Task: estimate the TPSS result for Pd₃Pb (Pm3̄m).
Answer: computed band gap Eg 0.00 eV